Computed values

We ran rev-vdW-DF2 on CaYSbS (space group R3m) and found that its calculated energy band gap is 0.0 eV. We ran HSE on YBi7Ti6O24 (space group P1) and found that its calculated energy band gap is 3.6 eV.